First-principles data

1. H loss from C6H6* to give H* and cyclic CCHCHCHCHCH* on Rh(100): harmonic transition-state theory on r2SCAN+rVV10//rev-vdW-DF2 (remark: the same calculation in rev-vdW-DF2 missed its lab check on barriers) lg(k_fwd/s⁻¹) at 200 °C -0.2, lg(k_fwd/s⁻¹) at 300 °C 2.1, lg(k_fwd/s⁻¹) at 400 °C 3.7, base-10 logarithm of the per-site reverse rate constant in s⁻¹ at 300 °C and unit coverages 8.4, log₁₀ of the surface reaction probability per collision from the gas phase at 300 °C 0.0
2. the reaction Ir(MeCp)(chd)* + O* → Ir(cyclo[CH2CHCHCHCHCH])(MeCp)* + OH* on Ir(100), chd: 1,3-cyclohexadiene: harmonic transition-state theory on RPBE//rev-vdW-DF2 (remark: an adsorbate's ring lies on the surface, and has nearly left its metal; DFT didn't follow the whole path) log10 of the forward rate constant in s⁻¹ at 200 °C, per site at unit coverages 2.3, log10 of the forward rate constant in s⁻¹ at 300 °C, per site at unit coverages 4.0, log10 of the forward rate constant in s⁻¹ at 400 °C, per site at unit coverages 5.3
3. MoOBr3* → MoOBr2* + Br* on the Si-terminated Mo5Si3(110) surface: harmonic transition-state theory on rev-vdW-DF2 (remark: this method missed its lab check on barriers; the barrier may be too low, as DFT didn't follow the whole path) lg(k_fwd/s⁻¹) at 200 °C 9.8, lg(k_fwd/s⁻¹) at 300 °C 10.3, lg(k_fwd/s⁻¹) at 400 °C 10.6, base-10 logarithm of the per-site reverse rate constant in s⁻¹ at 300 °C and unit coverages 2.9
4. reaction Cu(Me-amd)* + H* → Cu* + HMe-amd* on Al/Cu-terminated θ-CuAl2(101), HMe-amd: N,N'-dimethylacetamidine, Me-amd: N,N'-dimethylacetamidinate: harmonic transition-state theory on rev-vdW-DF2 (remark: this method missed its lab check on barriers) log10 of the forward rate constant in s⁻¹ at 200 °C, per site at unit coverages -0.6, log10 of the forward rate constant in s⁻¹ at 300 °C, per site at unit coverages 1.8, log10 of the forward rate constant in s⁻¹ at 400 °C, per site at unit coverages 3.5, base-10 logarithm of the per-site reverse rate constant in s⁻¹ at 300 °C and unit coverages 7.2
5. the reaction Al(CH3)3* + RuF5* → Al(CH3)3F* + RuF4* on Ru(0001): harmonic transition-state theory on r2SCAN+rVV10//rev-vdW-DF2 (remark: the same calculation in rev-vdW-DF2 missed its lab check on barriers; a lower path, on which other bonds change too, may exist; the barrier may be far too high, as the top wasn't joined to the reactant; no saddle, as the path falls straight to the products; further bonds break past the saddle) log10 of the forward rate constant in s⁻¹ at 200 °C, per site at unit coverages 6.3, log10 of the forward rate constant in s⁻¹ at 300 °C, per site at unit coverages 7.4, log10 of the forward rate constant in s⁻¹ at 400 °C, per site at unit coverages 8.2
6. reaction Hf(N(CH3)2)2* + H* → Hf(N(CH3)2)* + HN(CH3)2* on Hf/N-terminated HfN(100): harmonic transition-state theory on RPBE//rev-vdW-DF2 (remark: the saddle is only one stage's, and another may be higher; a much lower path may exist; DFT didn't follow the whole path) log10 of the forward rate constant in s⁻¹ at 200 °C, per site at unit coverages -13.1, log10 of the forward rate constant in s⁻¹ at 300 °C, per site at unit coverages -8.5, log10 of the forward rate constant in s⁻¹ at 400 °C, per site at unit coverages -5.2, base-10 logarithm of the per-site reverse rate constant in s⁻¹ at 300 °C and unit coverages 7.0
7. the reaction TiI4* + H* → TiI3* + HI* on Al-terminated Al3Ti(110) precovered with 17.1 H per nm², 1.4 nm² cell: harmonic transition-state theory on RPBE//rev-vdW-DF2 (remark: the surface itself rearranges; the layer rearranges into a higher form than its reference, and a lower one may exist; an adsorbed state may be short-lived; it may split as it lands; close to its periodic image, so may depend on the cell's size; the search may have missed a lower arrangement of the layer; may be too fast, as any rise to the separated fragments isn't counted) log10 of the forward rate constant in s⁻¹ at 200 °C, per site at unit coverages -0.3, log10 of the forward rate constant in s⁻¹ at 300 °C, per site at unit coverages 2.0, log10 of the forward rate constant in s⁻¹ at 400 °C, per site at unit coverages 3.7
8. reaction NiCp(NO)* + H* → Ni(NO)* + CpH* on Al-terminated NiAl(100): harmonic transition-state theory on RPBE//rev-vdW-DF2 (remark: an adsorbate's ring lies on the surface, and has nearly left its metal; only an estimate, as no saddle converged) log10 of the forward rate constant in s⁻¹ at 200 °C, per site at unit coverages -5.6, log10 of the forward rate constant in s⁻¹ at 300 °C, per site at unit coverages -2.2, log10 of the forward rate constant in s⁻¹ at 400 °C, per site at unit coverages 0.2
9. reaction MoCp2Cl2* → MoCp2Cl* + Cl* on Mo(110) precovered with 9.1 NH per nm², 1.75 nm² surface supercell: harmonic transition-state theory on RPBE//rev-vdW-DF2 (remark: the layer rearranges into a higher form than its reference, and a lower one may exist; an adsorbed state may be short-lived; the layer has a lower arrangement that the search missed; may be too fast, as any rise to the separated fragments isn't counted; the reactant is unbound in this method, so this means little) lg(k_fwd/s⁻¹) at 200 °C 11.8, lg(k_fwd/s⁻¹) at 300 °C 12.0, lg(k_fwd/s⁻¹) at 400 °C 12.2
10. reaction Si2H6* + F* → SiH3SiH2* + HF* on Si-terminated IrSi(011) (axes b < a < c) precovered with 5.1 F per nm², 1.57 nm² surface supercell: harmonic transition-state theory on rev-vdW-DF2 (remark: this method missed its lab check on clean surfaces' barriers; an adsorbed state may be short-lived; it may split as it lands; the surface itself rearranges; the layer rearranges into a higher form than its reference, and a lower one may exist; the barrier may be too high, as the path starts above the reactants' lowest state; the saddle has no imaginary mode on a rigid slab; DFT didn't follow the whole path) log10 of the forward rate constant in s⁻¹ at 200 °C, per site at unit coverages 4.2, log10 of the forward rate constant in s⁻¹ at 300 °C, per site at unit coverages 5.6, log10 of the forward rate constant in s⁻¹ at 400 °C, per site at unit coverages 6.7
11. reaction Al(CH3)2Cl* → Al(CH3)2* + Cl* on Al-terminated γ-TiAl(110) precovered with 17.5 Al per nm², 1.37 nm² surface supercell: harmonic transition-state theory on optB88-vdW//rev-vdW-DF2 (remark: the same calculation in rev-vdW-DF2 missed its lab check on clean surfaces' barriers; an adsorbed state may be short-lived; may be too fast, as any rise to the separated fragments isn't counted) lg(k_fwd/s⁻¹) at 200 °C 10.4, lg(k_fwd/s⁻¹) at 300 °C 11.0, lg(k_fwd/s⁻¹) at 400 °C 11.4
12. MoCl5* → MoCl4* + Cl* on the Si-terminated tetragonal MoSi2(112) surface with 3.2 N(CH3)2/nm² preadsorbed, 1.24 nm² surface supercell: harmonic transition-state theory on rev-vdW-DF2 (remark: this method missed its lab check on clean surfaces' barriers; may be too fast, as any rise to the separated fragments isn't counted) lg(k_fwd/s⁻¹) at 200 °C 9.6, lg(k_fwd/s⁻¹) at 300 °C 10.1, lg(k_fwd/s⁻¹) at 400 °C 10.5, log10 of the reactive sticking coefficient at 300 °C, neglecting site blocking by the layer 0.0
13. cleavage of CH3CH2CH* into CH3CH2C* and H* on Al/Cu-terminated η2-CuAl(001) (setting with b shortest and a longest): harmonic transition-state theory on r2SCAN+rVV10//rev-vdW-DF2 (remark: the same calculation in rev-vdW-DF2 missed its lab check on barriers) lg(k_fwd/s⁻¹) at 200 °C -1.3, lg(k_fwd/s⁻¹) at 300 °C 1.2, lg(k_fwd/s⁻¹) at 400 °C 3.1, base-10 logarithm of the per-site reverse rate constant in s⁻¹ at 300 °C and unit coverages 4.0
14. SiH3CH3* → SiH2CH3* + H* on Ni/Si-terminated NiSi(111) with 5.2 preadsorbed CH3 per nm², 1.16 nm² surface supercell: harmonic transition-state theory on rev-vdW-DF2 (remark: this method missed its lab check on clean surfaces' barriers; DFT didn't follow the whole path) lg(k_fwd/s⁻¹) at 200 °C 4.9, lg(k_fwd/s⁻¹) at 300 °C 5.8, lg(k_fwd/s⁻¹) at 400 °C 6.4, base-10 logarithm of the per-site reverse rate constant in s⁻¹ at 300 °C and unit coverages 7.7